Simulation summary

We ran r²SCAN on hcp Ru(0001) with 7.9 × 10¹⁴ O atoms/cm², randomly deposited and annealed (ensemble average over 2 supercells, each 101 Å² in surface area) and found that its mean Ru-O bond length between added atoms and substrate is 2.00 Å.